DFT results

According to r2SCAN+rVV10, a sulfur atom occupying a phosphorus lattice site (SP) (site 1 of 2) in In3PAs2 [Pm] (1 out of 4) has a computed energy separation between the highest filled and lowest empty states of 0.000 eV. According to PBEsol, Sn2GeSi9 [P1] has a computed energy separation between the highest filled and lowest empty states of 0.116 eV. At the LDA level, a bismuth atom occupying a tellurium lattice site (BiTe) in CuInTe2 (copper indium ditelluride) [I-42d] (dopant: Bi, 25%) shows a computed energy separation between the highest filled and lowest empty states of 0.000 eV. At the HSE06 level, a cerium atom occupying a lanthanum lattice site (CeLa) (site 2 of 2) in NaLa2NbO6 [R3] (1 out of 6) shows a computed energy separation between the highest filled and lowest empty states of 3.407 eV, a net spin magnetic moment per cell of 1 Bohr magnetons and a max. atomic spin moment ms of 0.942 Bohr magnetons. At the HSE06 level, a calcium atom occupying a tin lattice site (CaSn) in Cu2ZnSnSe4 (copper zinc tin selenide) [I-42m] (1 out of 4) shows a computed energy separation between the highest filled and lowest empty states of 0.000 eV. At the HSE06 level, a neutral germanium vacancy defect (VGe) (site 1 of 6) in SnGe11 [P-4m2] (24-site supercell) shows a computed energy separation between the highest filled and lowest empty states of 0.000 eV. At the PBEsol level, an antimony atom occupying a tin lattice site (SbSn) (next to 3 Se and 3 Te) in Pb4Sn2SeTe5 [P3m1] (1 out of 6) shows a computed energy separation between the highest filled and lowest empty states of 0.000 eV. According to r2SCAN+D3(BJ), a rhenium atom occupying a copper lattice site (ReCu) in beta-CuCNS [P6_3mc] (1 out of 8) has a computed energy separation between the highest filled and lowest empty states of 0.699 eV. At the HSE06 level, an aluminum atom occupying a germanium lattice site (AlGe) (site 3 of 3) in LiGeSe2 [P-1] (1 out of 6) shows a computed energy separation between the highest filled and lowest empty states of 0.000 eV. According to PBEsol, Ge substituting for B in Mg3BN3 [P63/mmc] (25% Ge) has a computed energy separation between the highest filled and lowest empty states of 0.000 eV. According to mBEEF, a cadmium atom occupying a copper lattice site (CdCu) in stannite-type Cu2HgSnTe4 (1 out of 8) has a computed energy separation between the highest filled and lowest empty states of 0.000 eV. According to DSH, a neutral Ga vacancy in InGa2Al5N8 [P-4m2] (32-atom cell) has a computed energy separation between the highest filled and lowest empty states of 1.906 eV, a net spin magnetic moment per cell of 3 Bohr magnetons and a max. atomic spin moment ms of 0.652 Bohr magnetons. At the rSCAN level, a neutral niobium vacancy defect (VNb) (site 4 of 4) in Nb2AsP [Cm] (24-site supercell) shows a computed energy separation between the highest filled and lowest empty states of 0.000 eV. According to r2SCAN, a tantalum atom occupying a tungsten lattice site (TaW) in CuWO4 (cupric tungstate) [P2_1/c] (1 out of 4) (remark: not the ground state) has a computed energy separation between the highest filled and lowest empty states of 0.000 eV. At the BLYP level, Al6C3N2 [R-3m] shows a computed energy separation between the highest filled and lowest empty states of 0.016 eV. According to PBEsol, Si substituting for Sb (next to 4 Ga) in Ga3AlPSb3 [Amm2] (1 in 12) has a computed energy separation between the highest filled and lowest empty states of 0.000 eV. At the PBEsol level, a neutral ruthenium vacancy defect (VRu) in double perovskite Sr2GdRuO6 (40-site supercell) (remark: not the ground state) shows a computed energy separation between the highest filled and lowest empty states of 0.000 eV. According to PBEsol, a neutral hydrogen interstitial defect (H_i) in Ca3Cu2Zn2P4 [P-3m1] (44-site supercell) has a computed energy separation between the highest filled and lowest empty states of 0.000 eV. At the LDA level, a neutral antimony vacancy defect (VSb) (site 2 of 3) in Ga2PSb [P1] (24-site supercell) shows a computed energy separation between the highest filled and lowest empty states of 0.000 eV. At the PBEsol level, a neutral Si vacancy in Ge3Si [Pmmn] (32-atom cell) shows a computed energy separation between the highest filled and lowest empty states of 0.000 eV. According to mBEEF, a neutral antimony vacancy defect (VSb) in In4P3Sb [R3m] (32-site supercell) has a computed energy separation between the highest filled and lowest empty states of 0.000 eV. At the HSE12 level, a neutral arsenic-on-antimony antisite defect (AsSb) (site 1 of 4) in In8P3AsSb4 [Pm] (32-site supercell) shows a computed energy separation between the highest filled and lowest empty states of 0.097 eV. According to HSE06, In7GaAs5Sb3 [Pm] has a computed energy separation between the highest filled and lowest empty states of 0.000 eV. At the LAK level, CaMgGa2 [Fm-3m] shows a computed energy separation between the highest filled and lowest empty states of 0.000 eV. According to GAM, a neutral tellurium vacancy defect (VTe) (site 3 of 7) in WMo3STe7 [Cm] (24-site supercell) has a computed energy separation between the highest filled and lowest empty states of 0.019 eV. According to DD-r2SCANH, a boron atom occupying a silicon lattice site (BSi) in petedunnite (CaZnSi2O6) (1 out of 8) has a computed energy separation between the highest filled and lowest empty states of 4.799 eV, a net spin magnetic moment per cell of 1 Bohr magnetons and a max. atomic spin moment ms of 0.682 Bohr magnetons. According to LDA, Hg10SSeTe8 [P1] has a computed energy separation between the highest filled and lowest empty states of 0.000 eV. According to HSE06, Si substituting for As in InAl2P2As [P63mc] (1 in 8) has a computed energy separation between the highest filled and lowest empty states of 0.000 eV. At the HSE06 level, a tellurium atom occupying an arsenic lattice site (TeAs) in CaMn2As2 [P-3m1] (1 out of 12) shows a computed energy separation between the highest filled and lowest empty states of 0.000 eV. At the BEEF-vdW level, an antimony atom occupying a lead lattice site (SbPb) (5-fold site) in Cs3NaPb4 [P2_1/m] (1 out of 16) shows a computed energy separation between the highest filled and lowest empty states of 0.000 eV. According to r2SCAN, Mn substituting for Re in a sheet of ReOF2 (1 in 8) has a computed energy separation between the highest filled and lowest empty states of 0.075 eV. According to TASK, a fluorine atom occupying a nitrogen lattice site (FN) in rocksalt indium mononitride (dopant: F, 25%) has a computed energy separation between the highest filled and lowest empty states of 0.000 eV.